Calculated properties

| compound | symmetry | case | functional | remark | average electron effective mass [m_e] | measured |
|---|---|---|---|---|---|---|
| Cu$_{2}$O$_{3}$Zr | P2$_{1}$/m, no. 11 | - | rVV10 | - | 0.97 | - |
| Ge$_{2}$I$_{6}$Sr | C2/m, no. 12 | (001) in-plane biaxial strain of -1% | rev-vdW-DF2 | - | 0.45 | - |
| InS | P6$_{3}$/mmc, no. 194 | at 4 gigapascals | LDA | - | 0.13 | InS (orthorhombic, Pnnm) at ambient pressure: electron mass = 0.4 m_e |
| Pb$_{3}$STe$_{2}$ | Immm, no. 71 | (010) in-plane biaxial strain of -1.5% | PBEsol | doubtful | 0.13 | - |
| BaO$_{5}$PbZr | C2/c, no. 15 | (100) in-plane biaxial strain of -0.5% | r2SCAN | - | 0.40 | - |
| GeS$_{7}$Sb$_{4}$ | P$\bar{3}$m1, no. 164 | (0001) in-plane biaxial strain of +1.5% | rev-vdW-DF2 | doubtful: the gap is so narrow that the bands may be inverted | 0.20 | - |
| InScZnO4 | R3m | +2% biaxial strain in the (0001) plane | optB86b-vdW | - | 0.25 | - |
| CdHgSe$_{6}$Zn$_{4}$ | P3m1, no. 156 | - | HLE16 | - | 0.17 | - |
| ClHSTi | R3m, no. 160 | (0001) in-plane biaxial strain of +1.6% | TM | - | 1.97 | - |
| AgAlS$_{4}$Ti | C2, no. 5 | - | rSCAN | - | 0.90 | - |
| monoclinic InNbO$_{4}$ | - | uniaxially strained by -1.6% along [100] | r2SCAN | doubtful | 1.20 | - |
| GaO$_{4}$V | Cmmm, no. 65 | - | r2SCAN | - | 0.82 | - |
| ferroelectric LiO$_{3}$Ta | - | uniaxial [1$\bar{1}$00] strain of +2%, laterally clamped | TASK | doubtful | 0.92 | - |
| K2CdSiTe4 | Fmm2 | +0.75% biaxial strain in the (010) plane | r2SCAN+rVV10 | - | 0.55 | - |
| CdPbS$_{4}$Tl$_{2}$ | I$\bar{4}$2m, no. 121 | - | WC | - | 0.41 | - |
| C$_{6}$Cs$_{2}$N$_{6}$Pt | P$\bar{3}$1m, no. 162 | - | PBEsol | doubtful | 4.93 | - |
| AlBGa$_{2}$N$_{4}$ | P$\bar{6}$m2, no. 187 | - | PBEsol | - | 0.33 | - |
| In$_{2}$S$_{8}$Zn$_{5}$ | I$\bar{4}$m2, no. 119 | uniaxially strained by -1.6% along [110] | HSE06 | - | 0.20 | - |
| Ga$_{3}$In$_{2}$N$_{8}$Y$_{3}$ | P2/m, no. 10 | - | PBEsol | - | 0.19 | - |
| AuCdKTe$_{2}$ | P2/c, no. 13 | - | PBEsol | - | 0.34 | - |
| α-oxygen (O) | - | - | HSE06+D3 | - | 2.17 | - |
| Hf$_{2}$MoO$_{10}$W | Pm, no. 6 | - | PBEsol | doubtful | 0.87 | - |
| MoSe$_{4}$Te$_{2}$W$_{2}$ | P3m1, no. 156 | - | LDA | - | 0.46 | - |
| In₂GaAlO₆ | #8 | +1% biaxial strain parallel to (010) | mBJ | - | 0.35 | - |
| 2H-WS2 | P63/mmc | +2.4% shear strain between [11-20] and [1-100] | GFN1-xTB (tight binding) | doubtful | 0.93 | - |
| Al$_{2}$InP$_{2}$Sb | Cm, no. 8 | - | r2SCAN+SOC | doubtful | 0.35 | - |
| beta-GaS | P63/mmc | +0.75% uniaxial strain along [11-20] | r2SCAN+D3(BJ) | - | 0.45 | - |
| CF4 | Cmc21 | - | r2SCAN+rVV10 | - | 0.68 | - |
| Al$_{6}$Si$_{5}$ | R$\bar{3}$c, no. 167 | at 15 gigapascals | SCAN | - | 0.22 | - |
| CH$_{3}$F$_{2}$NOS | P$\bar{1}$, no. 2 | at 1 gigapascals | rVV10 | - | 1.27 | - |
| AlGaSSe$_{2}$TeZn | P1, no. 1 | - | r2SCAN | doubtful | 0.25 | - |
| AgFGeSe | P4/nmm, no. 129 | - | optB88-vdW | - | 0.64 | - |